Calculated properties

## Li2CdSiSe2STe (Cm), +0.8% biaxial strain in the (001) plane
r2SCAN meta-GGA results
strain energy per atom: 0.553 meV per atom
mean in-plane normal stress in the tension-positive convention: 0.450 GPa

## L12 NbRh3, ε_biax = -3% in the (111) plane, all other strains zero
r2SCAN meta-GGA results
remark: doubtful
strain energy per atom: 60.88 meV per atom

## VCo2Zn (P4/mmm), +4.5% [110]/[001] shear strain
PET-OMat-S (machine-learned potential) results
strain energy per atom: 6.686 meV per atom
shear stress: 4.017 GPa

## Ga2AsSb (Cm), +3% [100] uniaxial strain, lateral dimensions fixed
r²SCAN+D4 results
strain energy per atom: 8.945 meV per atom
stress along the uniaxial loading direction (positive for tension): 3.672 GPa

## In3GaAs3Sb (Pm), under uniaxial strain of +0.75% in the [001] direction
SOGGA11 results
strain energy per atom: 0.247 meV per atom
stress along the uniaxial loading direction (positive for tension): 0.414 GPa

## Ti3Pt (Pm-3n), +3% shear strain between [001] and [110]
PET-OMat-S (machine-learned potential) results
strain energy per atom: 2.424 meV per atom
shear stress: 1.656 GPa

## GaS (R3m), +1.5% biaxial strain parallel to (0001)
DFT-LDA results
strain energy per atom: 3.808 meV per atom
mean in-plane normal stress in the tension-positive convention: 2.079 GPa

## Au (Fm-3m), +3% uniaxial strain along [110], other dimensions held
WC results
remark: doubtful
strain energy per atom: 11.19 meV per atom

## AgCuCdSnSeS3 (P1), +1.5% biaxial strain in the (010) plane
r²SCAN+D3(BJ)-ATM results
strain energy per atom: 2.262 meV per atom
mean in-plane normal stress in the tension-positive convention: 1.037 GPa

## alpha-SnS (Pnma), +3% biaxial strain parallel to (100)
BLYP results
remark: doubtful: it relaxed to a cell whose proportions differ from the given one's by over 8%
strain energy per atom: 6.024 meV per atom
mean in-plane normal stress in the tension-positive convention: 0.994 GPa

## TiMo2TaSi4 (Pmm2), -1.5% uniaxial strain along [010]
PET-OMAD-S (machine-learned potential) results
strain energy per atom: 1.915 meV per atom
stress along the uniaxial loading direction (positive for tension): -2.725 GPa

## Li3Cl2At (Imm2), -2.4% biaxial strain in the (001) plane
rev-vdW-DF2 results
strain energy per atom: 1.162 meV per atom
mean in-plane normal stress in the tension-positive convention: -0.355 GPa

## wurtzite BP, +1.6% [0001] uniaxial strain, lateral dimensions fixed
GFN1-xTB (tight binding) results
strain energy per atom: 3.867 meV per atom
stress along the uniaxial loading direction (positive for tension): 6.340 GPa

## CsZn2BO3Cl2 (R32), ε_biax = -1.5% in the (0001) plane, all other strains zero
r2SCAN meta-GGA results
strain energy per atom: 4.235 meV per atom
mean in-plane normal stress in the tension-positive convention: -2.001 GPa

## zinc-blende ZnTe, +6.75% [001]/[110] shear strain
bond-order (force field) results
strain energy per atom: 10.06 meV per atom
shear stress: 1.704 GPa

## Ba2AlNbO6 (Fm-3m), +3% uniaxial strain along [111], other dimensions held
r2SCAN meta-GGA results
strain energy per atom: 12.06 meV per atom
stress along the uniaxial loading direction (positive for tension): 9.860 GPa

## L12 PtNi3 (Pm-3m), +2% biaxial strain parallel to (110)
PET-OMat-S (machine-learned potential) results
strain energy per atom: 11.21 meV per atom
mean in-plane normal stress in the tension-positive convention: 7.288 GPa

## Ba2LaTaO6 (C2/m), -3% biaxial strain in the (001) plane, other dimensions held
r2SCAN meta-GGA results
strain energy per atom: 27.49 meV per atom
mean in-plane normal stress in the tension-positive convention: -9.646 GPa

## K3F2Br (Immm), under uniaxial strain of +4.5% in the [100] direction
SevenNet-0 (machine-learned potential) results
strain energy per atom: 3.491 meV per atom
stress along the uniaxial loading direction (positive for tension): 0.830 GPa

## spinel Mg2SiO4, under uniaxial strain of +1.5% in the [111] direction
DFT (PBEsol) results
strain energy per atom: 1.910 meV per atom
stress along the uniaxial loading direction (positive for tension): 4.646 GPa

## AgAlSiS4 (I-4), +1% biaxial strain parallel to (001)
DFT-LDA results
strain energy per atom: 0.502 meV per atom
mean in-plane normal stress in the tension-positive convention: 0.386 GPa

## InGa5P5Sb (P3m1), +2.4% biaxial strain in the (0001) plane
DFT (PBEsol) results
strain energy per atom: 12.54 meV per atom
mean in-plane normal stress in the tension-positive convention: 3.607 GPa

## GeSi3 (I-42d), under uniaxial strain of -3% in the [100] direction
DFT-LDA results
strain energy per atom: 6.624 meV per atom
stress along the uniaxial loading direction (positive for tension): -3.331 GPa

## SnGe6C (P3m1), +2.25% uniaxial strain along [0001], other dimensions held
MACE-MPA-0 (machine-learned potential) results
strain energy per atom: 3.757 meV per atom
stress along the uniaxial loading direction (positive for tension): 2.385 GPa